As measured, CuGaS2 (I-42d) has a refractive index of 2.67 (chalcopyrite). DFT-r2SCAN predicts that chalcopyrite copper gallium sulfide in I-42d has an onset of strong absorption (10 per μm) of 2.455 eV, a reflectance at 589 nm of 26.37 %, a refractive index at 589 nm of 3.096, an extinction coefficient at 589 nm of 0.205, a refractive index at 193 nm of 2.448 and an extinction coefficient at 193 nm of 1.781.

evGW0@r2SCAN gives GeSeS in Pmmn ((4,4) superlattice) an onset of strong absorption (10 per μm) of 4.003 eV, a reflectance at 589 nm of 20.24 %, a refractive index at 589 nm of 2.632, an extinction coefficient at 589 nm of 0.085, a refractive index at 193 nm of 2.941 and an extinction coefficient at 193 nm of 2.056.